First-principles data

Compound, System, Method, Remark, Segregation energy from a substitutional site in bulk Cu (negative if bound) [eV]
interfacial Ru at coincident Cu(111)/Ti(0001), "most stable interstitial site that displaces no host atom, one solute atom per 0.66 nm², matched at 4:3 surface cells, rotated by 30°, Ti strained by -0.6% and -0.6%", r2SCAN, "not checked against measurements; an idealized interface, with no sites tried inside the Ti", 0.44
In at the Σ27 (115)[1-10] symmetric tilt grain boundary in fcc Cu, "substituting for Cu 1.4 Å from the boundary plane, one solute atom per 1.00 nm²", r2SCAN, this method missed its lab check, -0.17